Calculated properties

| Crystal | Space group | System | Method | Remark | Result |
|---|---|---|---|---|---|
| a-SiO2 functionalized with OH at 4.1 groups/nm² | - | Hf atom (in Cl3Hf; bonded to 3 Cl, and to 2 O of the surface) of the adsorbed product of the step O-H* + HfCl4 → O-HfCl3* + HCl, at a coverage of 0.69/nm² | HSE06 ΔSCF on r2SCAN+rVV10 geometries | not checked against measurements; one small patch, and a learned potential made the glass; the surface is metastable, as it has a lower form; the product may have lower forms; less sure for a transition metal in a compound | core-level Hf 4f7/2 binding-energy shift (relative to Hf bonded to 4 Cl in gaseous HfCl4) -1.04 eV |
| amorphous HfO2 with 6.7 F/nm² | - | etch step *HfF4 + *O + HF(g) + H2O(g) → *HfF4-F + *O-H + H2O(g) (HF splitting its H-F bond over HfF4 and O, with H2O as the proton's relay), initial bond lengths at one Hf site: Hf–O 1.96, 2.03, 2.03 Å, Hf–F 2.16, 2.18, 2.25, 2.43 Å, cell area 1.19 nm² | HSE06-D3(BJ)//r2SCAN+rVV10 | not checked against measurements; a barrierless path may exist; a higher saddle may lie on the way; one patch of a glass that a learned potential made; one site of one small amorphous model; other bonds change too; the saddle covers only a later part of the step; the surface is metastable, as it has a lower form | overall barrier (largest rise from any state to a later one, desorption included) 0.60 eV |
| ZrO2 | P42/nmc | interstitial Co | DD-RSH-CAM | a lower state may be missing; less sure for a partly filled d or f shell; a charge may not be stable; this method missed its lab check | transition level above valence band (+6/+5) 1.37 eV; transition level below conduction band (+6/+5) 5.30 eV |
| anatase TiO2:Sc,Cl (1 Sc replacing Ti, 1 Cl replacing O, 8-formula-unit cell) | - | most stable arrangement identified, cell fully relaxed at 0 GPa | r2SCAN+rVV10 | this method missed its lab check; these methods wrongly put other TiO2 phases below rutile | energy relative to the rutile phase 81.8 meV per formula unit |
| lone rhodium adatom at an A step on Rh(111) whose edge has ruthenium in every second site | - | - | transition-state theory on RPBE with PBEsol's prefactor | the same calculation in r2SCAN+rVV10 missed its lab check on barriers; the slab's magnetism may be an artefact; the added element's arrangement is assumed | rate per path of hopping along the step's foot (25 °C) 0.049 s⁻¹; rate per path of hopping along the step's foot (100 °C) 31 s⁻¹; rate per path of hopping along the step's foot (250 °C) 50000 s⁻¹; rate per path of hopping along the step's foot (400 °C) 3e+06 s⁻¹ |
| MoSi2 | I4/mmm | C11b-type, stress-relaxed (110)[1-11] shear, constant hydrostatic P = 8 GPa, stress and strain referenced to the unsheared crystal at P | DFT (PBEsol) | - | true shear stress (at 1.4% shear strain) 2.83 GPa; true shear stress (at 3.5% shear strain) 7.04 GPa; true shear stress (at 7% shear strain) 13.7 GPa; true shear stress (at 10.5% shear strain) 19.7 GPa; true shear stress (at 14% shear strain) 24.7 GPa; true shear stress (at 17.5% shear strain) 28.6 GPa |
| amorphous oxide with a metal composition of In:Ga:Zn = 1:1:2 | - | Zn atom (bonded to 4 O; 3.77 Å from the defect) at an O vacancy (charge +2; the missing O was bonded to 1 Ga and 2 Zn; nearest metals Zn at 1.9 Å, Zn at 2.1 Å, Ga at 2.6 Å, Ga at 3.1 Å and Zn at 3.2 Å) | r2SCAN meta-GGA | such values missed their lab check; a learned potential made the glass | quadrupole coupling C_Q of ⁶⁷Zn 27.6 MHz; field-gradient asymmetry η 0.46 |
| near-interface Si dangling bond with three C back-bonds at SiO2/4H-SiC(11-20) | - | 0.8 Å into the 4H-SiC from interface 2, total charge 0, reaction: Si-H → bare Si + H in a nearby bond | HSE06 + transition-state theory with a kT/h prefactor | one path at one site in one model; the bonds that change differ from those named; an end point may not be fully relaxed; a higher saddle may be missing; more than one step, with one saddle converged; this method missed its lab check | log10 of the zero-point-corrected forward rate per second (at 125 °C) -39.8; log10 of the zero-point-corrected forward rate per second (at 400 °C) -18.1 |